First-principles data

the first intermediate in the aqueous cleavage of the Ga-O bond of Ga(OH)2(H2O)-OSi(OH)3 (a cluster model of a silicate of Ga) by HF with H3O⁺ (3 further explicit waters, etchant at 1 mol/L, its parts already together, a path on which the metal first binds the new group; at this point: with the bond whole and a new group other than water on the metal) was studied in B3LYP-D4/C-PCM, where its angle between the new bond and the bond to the leaving group equals 179 degrees.
Within B3LYP-D4/C-PCM, the first intermediate in the aqueous cleavage of the Ti-O bond of Ti(OH)3-OSi(OH)3 (a cluster model of a silicate of Ti) by F⁻ (3 further explicit waters, etchant at 1 mol/L, a path on which the metal first binds the new group; at this point: with the bond whole and a new group other than water on the metal) is found to have an angle between the new bond and the bond to the leaving group of 180 degrees.